Simulation summary

Formula, Space group, Method, Result
K₃BiTe₃, P2₁3, r2SCAN+rVV10, mean on-site interatomic force constant (IFC) for K 27 N/m; mean on-site interatomic force constant (IFC) for Bi 102 N/m; mean on-site interatomic force constant (IFC) for Te 58 N/m
NaSr₃SbO₆, R3̄c, r2SCAN, mean on-site interatomic force constant (IFC) for Na 79 N/m; mean on-site interatomic force constant (IFC) for Sr 122 N/m; mean on-site interatomic force constant (IFC) for Sb 591 N/m; mean on-site interatomic force constant (IFC) for O 163 N/m
KSr(BH₄)₃, Pna2₁, r2SCAN, mean on-site interatomic force constant (IFC) for K 22 N/m; mean on-site interatomic force constant (IFC) for Sr 82 N/m; mean on-site interatomic force constant (IFC) for B 502 N/m; mean on-site interatomic force constant (IFC) for H 141 N/m
Mn3SnC, Pm-3m, r2SCAN, mean on-site interatomic force constant (IFC) for Mn 132 N/m; mean on-site interatomic force constant (IFC) for Sn 107 N/m; mean on-site interatomic force constant (IFC) for C 200 N/m
SrScIrO₆, P312, r2SCAN, mean on-site interatomic force constant (IFC) for Sr 86 N/m; mean on-site interatomic force constant (IFC) for Sc 191 N/m; mean on-site interatomic force constant (IFC) for Ir 769 N/m; mean on-site interatomic force constant (IFC) for O 193 N/m
Sr₄CrMoO₈, C2/m, r2SCAN+U, mean on-site interatomic force constant (IFC) for Sr 115 N/m; mean on-site interatomic force constant (IFC) for Cr 367 N/m; mean on-site interatomic force constant (IFC) for Mo 556 N/m; mean on-site interatomic force constant (IFC) for O 177 N/m
Cs₂Li₂TiO₄, P1̄, r2SCAN, mean on-site interatomic force constant (IFC) for Cs 46 N/m; mean on-site interatomic force constant (IFC) for Li 77 N/m; mean on-site interatomic force constant (IFC) for Ti 585 N/m; mean on-site interatomic force constant (IFC) for O 175 N/m
CuBSeS, Cc, r2SCAN, mean on-site interatomic force constant (IFC) for Cu 84 N/m; mean on-site interatomic force constant (IFC) for B 197 N/m; mean on-site interatomic force constant (IFC) for Se 206 N/m; mean on-site interatomic force constant (IFC) for S 225 N/m
BaSbO2Cl, Cmcm, r2SCAN, mean on-site interatomic force constant (IFC) for Ba 91 N/m; mean on-site interatomic force constant (IFC) for Sb 302 N/m; mean on-site interatomic force constant (IFC) for O 165 N/m; mean on-site interatomic force constant (IFC) for Cl 38 N/m
LiNi₂P₃O₁₀, P2₁/m, r2SCAN+U, mean on-site interatomic force constant (IFC) for Li 48 N/m; mean on-site interatomic force constant (IFC) for Ni 185 N/m; mean on-site interatomic force constant (IFC) for P 1018 N/m; mean on-site interatomic force constant (IFC) for O 378 N/m
K₃O(NO₂), I4cm, r2SCAN, mean on-site interatomic force constant (IFC) for K 38 N/m; mean on-site interatomic force constant (IFC) for N 527 N/m; mean on-site interatomic force constant (IFC) for O 220 N/m
Cu₃PSe₄, I4̄2m, r2SCAN, mean on-site interatomic force constant (IFC) for Cu 68 N/m; mean on-site interatomic force constant (IFC) for P 190 N/m; mean on-site interatomic force constant (IFC) for Se 133 N/m